DFT results

Compound  Space group  Case  Functional  Remark  Result
monoclinic gallium(III) oxide  -  substitutional B impurity at the Ga site, 4i Wyckoff site, 4 O neighbours, mean distance 1.85 Å  DD-RSH-CAM  -  zero phonon line (electron capture at charge +1) 3.50 eV; relaxation energy (electron capture at charge +1) 2.12 eV; mean phonon energy (electron capture at charge +1) 47 meV; lower bound on the Huang Rhys factor (electron capture at charge +1) 44.9; classical barrier to nonradiative capture (electron capture at charge +1) 0.23 eV; emission peak if radiative (electron capture at charge +1) 1.39 eV
α-Al2O3  R-3c  Ge on Al's site  r2SCAN with HSE06 band edges  this method missed its lab check on levels  zero phonon line (hole capture at charge -1) 5.40 eV; relaxation energy (hole capture at charge -1) 1.48 eV; mean phonon energy (hole capture at charge -1) 76 meV; lower bound on the Huang Rhys factor (hole capture at charge -1) 19.5; classical barrier to nonradiative capture (hole capture at charge -1) 2.59 eV; emission width at 300 K (hole capture at charge -1) 0.83 eV
wurtzite CdS  P63mc  Ta on Cd's site  r2SCAN+rVV10 with HSE06 band edges  an unsure finite-size correction  zero phonon line (electron capture at charge +3) 1.25 eV; relaxation energy (electron capture at charge +3) 0.32 eV; mean phonon energy (electron capture at charge +3) 35 meV; lower bound on the Huang Rhys factor (electron capture at charge +3) 9.3; classical barrier to nonradiative capture (electron capture at charge +3) 0.67 eV; emission width at 300 K (electron capture at charge +3) 0.33 eV
cubic Y2O3  Ia-3  Ba on Y's site, on the 8a site with 6 O neighbours at a mean 2.28 Å  HSE06  not checked against measurements  zero phonon line (electron capture at charge 0) 4.89 eV; relaxation energy (electron capture at charge 0) 1.33 eV; mean phonon energy (electron capture at charge 0) 52 meV; lower bound on the Huang Rhys factor (electron capture at charge 0) 25.8; classical barrier to nonradiative capture (electron capture at charge 0) 2.37 eV; emission peak if radiative (electron capture at charge 0) 3.56 eV
ordered Hf0.5Zr0.5O2  P-1  substitutional B impurity at the Hf site, atomically ordered alloy  r2SCAN with HSE06 band edges + a polaron self-interaction correction  this method missed its lab check on levels  zero phonon line (electron capture at charge 0) 4.27 eV; relaxation energy (electron capture at charge 0) 1.27 eV; mean phonon energy (electron capture at charge 0) 61 meV; lower bound on the Huang Rhys factor (electron capture at charge 0) 20.8; classical barrier to nonradiative capture (electron capture at charge 0) 1.77 eV; emission width at 300 K (electron capture at charge 0) 0.72 eV
cubic boron arsenide  -  Al in an interstitial position  r2SCAN with HSE06 band edges  a lower state may be missing  zero phonon line (hole capture at charge +1) 0.95 eV; relaxation energy (hole capture at charge +1) 0.04 eV; emission width at 300 K (hole capture at charge +1) 0.11 eV
3C-silicon carbide  F-43m  substitutional Gd impurity at the Si site  r2SCAN with HSE06 band edges  this method missed its lab check on levels  zero phonon line (hole capture at charge -1) 1.21 eV; relaxation energy (hole capture at charge -1) 0.40 eV; mean phonon energy (hole capture at charge -1) 41 meV; lower bound on the Huang Rhys factor (hole capture at charge -1) 9.9; classical barrier to nonradiative capture (hole capture at charge -1) 0.40 eV; emission width at 300 K (hole capture at charge -1) 0.37 eV
AlAs (aluminum arsenide)  -  substitutional Ti impurity at the Al site  DD-RSH-CAM  this method missed its lab check on levels  zero phonon line (hole capture at charge -1) 1.70 eV; relaxation energy (hole capture at charge -1) 0.17 eV; mean phonon energy (hole capture at charge -1) 40 meV; lower bound on the Huang Rhys factor (hole capture at charge -1) 4.3; classical barrier to nonradiative capture (hole capture at charge -1) 3.41 eV; emission peak if radiative (hole capture at charge -1) 1.53 eV